First-principles data

LDA gives O₈ScTa₂Y in P2, no. 3 a shortest Y–X distance (X in the first shell) of 2.180 Å and a distance from yttrium to the furthest atom in its first coordination sphere of 2.319 Å.